{"compound": "cubic In26IrN27", "space_group": "F-43m, No. 216", "method": "r2SCANh", "net magnetic moment μ [μ_B/atom]": 0.0}
{"compound": "trigonal HgAs", "space_group": "P-3m1, No. 164", "method": "optB86b-vdW", "net magnetic moment μ [μ_B/atom]": 0.0}
{"compound": "SnGeO4", "space_group": "Cmmm", "method": "r2SCAN+rVV10", "net magnetic moment μ [μ_B/atom]": 0.0}
{"compound": "rhombohedral Li6TlSn", "space_group": "R-3m, No. 166", "method": "r2SCAN+rVV10", "net magnetic moment μ [μ_B/atom]": 0.0}
{"compound": "Bi2Ge3O9", "space_group": "P63/m", "method": "HSE06 hybrid DFT", "net magnetic moment μ [μ_B/atom]": 0.0}
{"compound": "La2MgCrO6", "space_group": "P-1", "method": "r2SCAN meta-GGA", "net magnetic moment μ [μ_B/atom]": 0.0}
{"compound": "triclinic Y12SnSi4S28", "space_group": "P1, No. 1", "method": "r2SCAN+rVV10", "net magnetic moment μ [μ_B/atom]": 0.0}
{"compound": "tetragonal Y4AgS2", "space_group": "I4/mmm, No. 139", "method": "r2SCAN meta-GGA", "net magnetic moment μ [μ_B/atom]": 0.0}